Simulation summary

Task: estimate the r2SCAN+rVV10 result for K2MnCr2Te6 (C2/m).
Answer: quadrupole coupling size (Mn) 4.93 MHz, highest NQR line (Mn) 1.44 MHz, field gradient Vzz (Cr) 0.82 ×10²¹ V/m², field gradient's asymmetry (Cr) 0.22, quadrupole coupling size (Cr) 2.97 MHz and highest NQR line (Cr) 1.50 MHz